| formula | symmetry | system | method | remark | result | experiment |
|---|---|---|---|---|---|---|
| trigonal ordered Ge0.25Si0.75 | P3m1 | -1.2% biaxial strain in the (0001) plane | PBEsol on HSE06 bands+SOC | doubtful | direction-averaged μe at 300 K 531.9 cm2/V·s; directionally averaged electron mobility in the plane of the applied strain at T = 300 K 625.1 cm2/V·s; electron mobility μe normal to the strain plane at 300 K 345.3 cm2/V·s; orientation-averaged mobility of holes at 300 K 4190 cm2/V·s; average μh in the strain plane at 300 K 5247 cm2/V·s; hole mobility μ⊥ at 300 K (perpendicular to the strain plane) 2076 cm2/V·s | - |
| tetragonal ordered Sc0.5In0.5N | P4/nmm | - | PBEsol on HSE06 bands+SOC | doubtful | direction-averaged μe at 300 K 228.9 cm2/V·s; in-plane (basal) electron mobility at 300 K 343.3 cm2/V·s; orientation-averaged mobility of holes at 300 K 107.7 cm2/V·s; hole mobility perpendicular to the c axis at 300 K 160.1 cm2/V·s | - |
| trigonal SnGeSi4 | P3m1 | at 2 GPa | PBEsol on HSE06 bands+SOC | doubtful | direction-averaged μe at 300 K 890.4 cm2/V·s; in-plane (basal) electron mobility at 300 K 944.8 cm2/V·s; electron mobility μe in the c direction at 300 K 781.5 cm2/V·s; orientation-averaged mobility of holes at 300 K 2287 cm2/V·s; hole mobility perpendicular to the c axis at 300 K 3156 cm2/V·s; μh,c (300 K) 548.5 cm2/V·s | - |
| tetragonal silicon(IV) sulfide | - | -0.8% biaxial strain in the (100) plane | PBEsol on HSE06 bands+SOC | - | direction-averaged μe at 300 K 136.6 cm2/V·s; directionally averaged electron mobility in the plane of the applied strain at T = 300 K 142.5 cm2/V·s; electron mobility μe normal to the strain plane at 300 K 124.8 cm2/V·s; orientation-averaged mobility of holes at 300 K 25.54 cm2/V·s; average μh in the strain plane at 300 K 27.60 cm2/V·s; hole mobility μ⊥ at 300 K (perpendicular to the strain plane) 21.42 cm2/V·s | - |
| orthorhombic ordered Ge0.5Si0.5O2 | Cmmm | -0.8% biaxial strain in the (010) plane | PBEsol on HSE06 bands+SOC | - | direction-averaged μe at 300 K 319.8 cm2/V·s; directionally averaged electron mobility in the plane of the applied strain at T = 300 K 339.4 cm2/V·s; electron mobility μe normal to the strain plane at 300 K 280.6 cm2/V·s | - |
| monoclinic GeSi3C3Sn | Cm | +0.5% biaxial strain in the (010) plane | PBEsol on HSE06 bands+SOC | - | direction-averaged μe at 300 K 1946 cm2/V·s; directionally averaged electron mobility in the plane of the applied strain at T = 300 K 2064 cm2/V·s; electron mobility μe normal to the strain plane at 300 K 1711 cm2/V·s; orientation-averaged mobility of holes at 300 K 566.4 cm2/V·s; average μh in the strain plane at 300 K 824.3 cm2/V·s | - |
| trigonal Be2BaP2 | P-3m1 | - | PBEsol on HSE06 bands+SOC | - | direction-averaged μe at 300 K 118.8 cm2/V·s; in-plane (basal) electron mobility at 300 K 129.0 cm2/V·s; electron mobility μe in the c direction at 300 K 98.28 cm2/V·s; orientation-averaged mobility of holes at 300 K 120.4 cm2/V·s; hole mobility perpendicular to the c axis at 300 K 140.0 cm2/V·s; μh,c (300 K) 81.24 cm2/V·s | - |
| cubic SnSr2 | Fm-3m | at 4 GPa | PBEsol on HSE06 bands+SOC | - | direction-averaged μe at 300 K 77.38 cm2/V·s; orientation-averaged mobility of holes at 300 K 33.90 cm2/V·s | - |
| tetragonal AlBaLiSb2 | I-4m2 | - | PBEsol on HSE06 bands+SOC | - | direction-averaged μe at 300 K 89.59 cm2/V·s; in-plane (basal) electron mobility at 300 K 121.8 cm2/V·s; electron mobility μe in the c direction at 300 K 25.19 cm2/V·s; orientation-averaged mobility of holes at 300 K 109.8 cm2/V·s; hole mobility perpendicular to the c axis at 300 K 63.06 cm2/V·s; μh,c (300 K) 203.4 cm2/V·s | - |
| orthorhombic ordered YSc0.5In0.5N2 | Cmmm | - | PBEsol on HSE06 bands+SOC | doubtful | direction-averaged μe at 300 K 261.4 cm2/V·s; μn (∥ stress, 300 K) 99.43 cm2/V·s; electron mobility μe at 300 K averaged over directions normal to the stress axis 342.4 cm2/V·s | - |
| cubic Zn3BeSe4 | P-43m | - | PBEsol on HSE06 bands+SOC | - | direction-averaged μe at 300 K 612.9 cm2/V·s; orientation-averaged mobility of holes at 300 K 60.96 cm2/V·s | - |
| GaAlN2 | R3m | -1% uniaxial strain along [11-20] | PBEsol on HSE06 bands+SOC | doubtful: the differences between the cells may be largely numerical noise or rounding | direction-averaged μe at 300 K 1430 cm2/V·s; μn (∥ stress, 300 K) 1446 cm2/V·s | Al0.5Ga0.5N (alloy, P63mc): electron mobility = 74 cm²/(V s) (film, 4.4e+18 carriers per cm³, n-type, Si-In co-doped) |